{"compound": "Cd1 F6 Sn1 V1", "space_group": "P3̄1c", "method": "HSE06", "calculated direct gap Eg^dir [eV]": 2.23, "calculated Eg^SOC [eV]": 2.14}
{"compound": "Ir1 Si1 V1", "space_group": "P6̄m2", "method": "r²SCAN", "CIE L*": 76, "colour parameter a*": 2, "CIE 1976 b* coordinate": -5, "chroma in the CIE L*a*b* colour space": 5}
{"compound": "C1 La1 N1 Ni1", "space_group": "P4/nmm", "method": "r²SCAN", "mean Bader effective charge QB of La [e]": 1.67, "mean Bader effective charge QB of Ni [e]": 0.25, "mean Bader effective charge QB of C [e]": -0.33, "mean Bader effective charge QB of N [e]": -1.59}
{"compound": "In1 La4 Pt1", "space_group": "F4̄3m", "method": "r²SCAN", "magnetization M [μB/atom]": 0.2}
{"compound": "Au1 Ge3 La2", "space_group": "C2/m", "method": "r²SCAN", "maximum ρλ over the transport axes [×10⁻¹⁶ Ω m²]": 34.8}
{"compound": "Zn4Ga9Al11", "space_group": "Cmmm", "method": "r²SCAN", "Zn 3d orbital occupancy per atom": 9.9, "Zn 3d-band center vs. EF (occupied states) [eV]": -8.05, "Ga 4s orbital occupancy per atom": 1.2, "Ga 4s-band center vs. EF (occupied states) [eV]": -5.95, "Ga 4p orbital occupancy per atom": 2.2, "Ga 4p-band center vs. EF (occupied states) [eV]": -4.28}
{"compound": "C₅H₃AgBrNO₃S", "space_group": "C2/c", "method": "r2SCAN+rVV10", "effective mass of electrons [m0]": 2.70}
{"compound": "C₃₀H₃₆S₄", "space_group": "P1̄", "method": "r2SCAN+rVV10", "electron effective mass me* along the b direction [m0]": 5.0, "me* at 16° from the (100) plane normal [m0]": 11}
{"compound": "B1 Ir2 Sc1 Si1", "space_group": "I4mm", "method": "r²SCAN", "calculated Eg^SOC [eV]": 0.00}
{"compound": "B2 Bi4 O9", "space_group": "P2₁/c", "method": "r²SCAN", "mean Bader atomic volume of bismuth [Å³]": 18.7, "mean Bader atomic volume of boron [Å³]": 1.5, "mean Bader atomic volume of oxygen [Å³]": 14.1}
{"compound": "Au1 Mn1 Pt2", "space_group": "I4/mmm", "method": "r²SCAN", "absorption cross section per unit volume of a small sphere in water from 400 to 700 nm [μm²/μm³]": 12, "absorption cross section per unit volume of a small sphere in water from 700 to 1350 nm [μm²/μm³]": 4.0}
{"compound": "As1 Br6 K1 Tl2", "space_group": "R3̄", "method": "r2SCAN+rVV10", "mh* (ab plane) [m0]": 6.2, "mh* (∥ c) [m0]": 2.3}
{"compound": "Ag1 Rh4 Sc5", "space_group": "P4/mmm", "method": "r²SCAN", "unscreened Drude ħω_p [eV]": 4.28, "lowest-energy plasmon [eV]": 11.29, "−ε1/ε2 at 633 nm": 0.65, "fraction of incident sunlight absorbed by an opaque specimen [%]": 40, "T_lum (film thickness 10 nm) [%]": 48, "spectral width of the indefinite-permittivity range [eV]": 0.00}
{"compound": "Mn1 O7 Sr3 Ti1", "space_group": "I4mm", "method": "r2SCAN+U", "modulus of rigidity [GPa]": 94.7, "E [GPa]": 235, "transverse contraction ratio": 0.24, "calculated density [g/cc]": 5.28, "modulus of hydrostatic compression [GPa]": 153, "elastic anisotropy index Aᵁ": 0.06}
{"compound": "Cs4KLiGa2F12", "space_group": "R-3m", "method": "r2SCAN+SOC", "magnitude of the valence-band spin splitting [meV]": 0.00, "valence-band spin-splitting constant [eV Å]": 0.00, "conduction-band spin splitting [meV]": 0.00, "conduction-band spin-splitting coefficient α [eV Å]": 0.00}
{"compound": "Al1 V3", "space_group": "Pm3̄n", "method": "r²SCAN", "magnetization M [μB/atom]": 0.0}
{"compound": "KPb2InCl6", "space_group": "R3", "method": "HSE06", "calculated direct gap Eg^dir [eV]": 3.63, "calculated Eg^SOC [eV]": 2.91, "calculated direct band gap with SOC [eV]": 3.18}
{"compound": "Ca2 I1 K1 O6", "space_group": "Pmn2₁", "method": "r²SCAN", "energy above the hull (EAH) [meV per atom]": 0.0, "cohesive energy [eV atom⁻¹]": 4.28, "calculated density [g/cc]": 3.89, "ΔEf with SOC [eV atom⁻¹]": -1.939}
{"compound": "Ca1 Mg4 Rh2", "space_group": "P4₂/mnm", "method": "r²SCAN", "CIE L*": 83, "colour parameter a*": 0.00, "CIE 1976 b* coordinate": 4, "chroma in the CIE L*a*b* colour space": 4}
{"compound": "Ba1 Cl4 Pt1", "space_group": "I4̄m2", "method": "r2SCAN+rVV10", "V/N [Å3/atom]": 31}
{"compound": "AuZn12Ga6", "space_group": "R-3", "method": "r²SCAN", "spectral width of the indefinite-permittivity range [eV]": 0.00, "average interband ε₂ between 800 and 2500 nm": 93}
{"compound": "Nb3Mo3SnGe", "space_group": "R3", "method": "r²SCAN", "remark": "metallic, and in good metals electrons carry most of the heat", "Wiedemann–Franz electronic thermal conductivity at 300 K [W/m-K]": 13, "ratio of bulk modulus to shear modulus": 1.95, "speed of longitudinal sound waves [km s⁻¹]": 6.12, "transverse sound velocity [km s⁻¹]": 3.38, "mean acoustic wave velocity [km s⁻¹]": 3.76, "Debye characteristic temperature [K]": 438, "glass limit of κ_lat [W/m-K]": 1.1}
{"compound": "KCaCl3", "space_group": "Pm-3m", "method": "HSE06", "calculated band gap [eV]": 6.1}
{"compound": "C₂₄H₁₂B₂N₄S₄", "space_group": "P1̄", "method": "r2SCAN+rVV10", "hole effective mass at 9° from the c axis [m0]": 1.1, "hole effective mass along a direction 21° from [111̄] [m0]": 9.0, "hole effective mass along a direction 14° from [11̄0] [m0]": 26}